First-principles data

Compound & System & Functional & Bond length from Ce to F [Å] & Bond length from Ce to hydroxide [Å] & Shortest bond length from Ce to water [Å] & Longest bond length from Ce to water [Å] \\
\hline
CeF2(OH)(H2O)5⁺ (aq) & dodecahedral, singlet & B3LYP-D4/C-PCM with no outer waters & 2.126 & 2.122 & 2.546 & 2.617 \\